{"compound": "Cl₁₀KLiSn₄", "space_group": "I422, No. 97", "system": "at 4.5 GPa", "method": "PBEsol", "direction-averaged hole mass m_h (harmonic mean) [m₀]": 0.854}
{"compound": "CoCuTiZn", "space_group": "F4̄3m, No. 216", "method": "MS2", "density of electronic states g(E) within roughly 0.2 eV on either side of the Fermi level [states/eV per atom]": 0.499, "⟨v_F⟩ [10⁵ m/s]": 3.501, "DOS spin polarization near E_F [%]": 18.07, "largest atomic spin magnetic moment [μ_B]": 1.358}